formula; symmetry; case; theory; shortest phosphorus-copper distance [Å]; P off-site displacement [Å]
Cu; Fm-3m; Ni-P pair (Ni on Cu's site and P on Cu's site), 108-site supercell, 2.29 Å apart, on lattice sites 2.53 Å apart, sharing 4 host neighbours; r2SCAN; 2.49; 0.14